Computed values

DD-r2SCANH with spin-orbit coupling run on NaLuSiO4 in Pnma finished: calculated energy band gap = 8.0 eV
r2SCAN run on thenardite-type Cd₂SiO₄, neutral oxygen-site vacancy, O-rich finished: formation enthalpy = 4.9 eV